DFT-PBE gives the (110) surface of cubic lithium iodide (4.3 Å film) an electron affinity of 2.17 eV. In experiments on LiI (Fm-3m), the electron affinity is 1.4 eV. DFT (LDA) gives the (010) surface of MgZnO2 (Cm, No. 8) (6.6 Å film) an electron affinity of 3.53 eV. DFT-PBEsol predicts that the (11-20) surface of Cd5S3Se2 (R3m, No. 160) (4.2 Å film) has an electron affinity of 3.86 eV. DFT (LDA) gives a nanosheet of indium monosulfide (P-6m2, No. 187) (4 layers) an electron affinity of 5.18 eV. DFT-r2SCAN predicts that the (110) surface of CsCl-type rubidium bromide (Pm-3m, No. 221) (17.3 Å film) has an electron affinity of 1.05 eV. revPBE predicts that the (001) surface of rock-salt SnTe (Fm-3m) (12.6 Å film) (remark: doubtful: the k-points may have missed a band edge, or a crossing of bands) has an electron affinity of 3.37 eV. Experiment gives SnTe (cubic, Fm-3m) an electron affinity of 4.5 eV (298 K). DFT-PBEsol gives the (110) surface of thortveitite-type indium germanate (C2/m, No. 12) (10.5 Å film) an electron affinity of 5.76 eV. PBE+D3(BJ) gives a nanosheet of Bi2Sb4Se6Te3 (C2/m, No. 12) (2 layers) an electron affinity of 4.69 eV.